HSE06 ΔSCF on r²SCAN geometries predicts that a pair made of a N self-interstitial and a Si-for-Al substitution in aluminium nitride (AlN) (charge 0, atom: N with 1 N at 1.47 Å, 1 Si at 1.65 Å and 3 Al at 2.02 to 2.15 Å, part of the defect) (remark: such values missed their lab check) has a core-level N 1s binding-energy shift (relative to the perfect crystal) of 0.64 eV.
harmonic transition-state theory on rev-vdW-DF2 predicts that the O-loss step CH2C(O)CHCC* → CH2CCHCC* + O* on the ScSi(010) slab (Sc/Si-terminated, bulk cell edges c < a < b) (remark: this method missed its lab check on barriers; the program warned about an electronic state) has a log10 of the backward rate constant in s⁻¹ (300 °C, per site at unit coverages) of 0.9.
ωB97X-D3(BJ) gives gaseous SeH(SMe) (name: hydrido(methanethiolato)selenium) a zero-point energy of 1.290 eV, a lowest harmonic wavenumber of 171 cm-1 and a highest harmonic wavenumber of 3176 cm-1.
r²SCAN+rVV10 predicts that the etch step *CoCl2 + *Cl → CoCl3(g) (the Co is an adatom, and takes Cl from the terrace) on Co(0001) whose terrace holds 7.1 Cl atoms per nm² (in-plane supercell area: 0.84 nm2) (remark: not checked against measurements) has an activation barrier (from the start of the path) of 0.05 eV and a reverse barrier (from the adsorbed products) of 0.18 eV.
scalar-relativistic PBE0 gives an isolated pair of neutral Cu and Re atoms (lowest electronic state found, classical scattering by the repulsive part of the potential, by centre-of-mass energy) (remark: not checked against measurements) a momentum-transfer cross section (at 100 eV) of 4.21 Å², a momentum-transfer cross section (at 300 eV) of 2.73 Å², a momentum-transfer cross section (at 1000 eV) of 1.59 Å² and a momentum-transfer cross section (at 3000 eV) of 0.901 Å².
rev-vdW-DF2//r²SCAN+rVV10 predicts that the etch step (*Si)2(*SiF)GeF + HF(g) → (*Si)(*SiF)GeF2 + *SiH (HF breaking the Ge-Si back bond; Ge in place of the reacting Si atom) on Si(100)-(2×1), with one F on each dimer atom (1.18 nm² cell) (remark: r2SCAN+rVV10 missed its lab check on barriers) has an activation barrier (from the adsorbed state) of 1.76 eV, a transition-state energy (relative to the separated reactants) of 1.26 eV and a reverse barrier of 1.15 eV.
r²SCAN gives zinc blende AlN with Hf on 8.33% of the cation sites and C on 8.33% of the anion sites (stress-free, one quasi-random Al44Hf4C4N44 cell) (remark: not checked against measurements) an energy relative to the wurtzite phase of 75.2 meV per formula unit.
PBE0-D3(BJ) gives the gas-phase reaction Sn(NH2)2 → Sn(NH2) + NH2 a Sn-N distance to the leaving ligand in the reactant of 2.021 Å, a total Wiberg-Mayer bond order to the leaving ligand of 1.02, a relaxed force constant of the bond that breaks of 298 N/m, a Bader charge on the leaving ligand in the reactant of -0.57 e and an electronic dissociation energy to unrelaxed fragments of 326 kJ/mol.
optB88-vdW//rev-vdW-DF2 predicts that the reaction Ti(CH3C(CH2)CH3)(N(CH3)2)2Cl* → Ti(N(CH3)2)2Cl* + CH3C(CH2)CH3* on Al-terminated Al3Ti(110) (remark: the same calculation in rev-vdW-DF2 missed its lab check) has an activation barrier from the adsorbed reactant of 0.52 eV.
r²SCAN+rVV10 gives SiH3(NiPr2) on a TiN(111) slab whose next N layer is fully exchanged for O (molecularly adsorbed at 1.08 per nm²) (remark: an idealized termination; at best metastable, as a reacted form is lower in r2SCAN+rVV10; a bond of the surface opens) a deformation energy of the surface of 1.51 eV, a deformation energy of the adsorbate of 0.58 eV, an interaction energy of the deformed adsorbate and surface of -2.94 eV and a nonlocal dispersion term of the adsorption energy of -0.54 eV.
optB88-vdW//rev-vdW-DF2 predicts that the decomposition of surface-bound NH2NH to surface-bound NHNH and H on Ir(111) with 13.6 coadsorbed F atoms per nm² (periodic surface cell of 1.03 square nanometres) (remark: not checked against measurements) has a reaction energy (each species adsorbed separately) of 0.37 eV.
DD-PBE0 on r²SCAN+rVV10 geometries gives perovskite LaScO3 ((001) film at +3% biaxial strain, space group P21/m) (remark: not checked against measurements) a calculated band gap of 5.98 eV.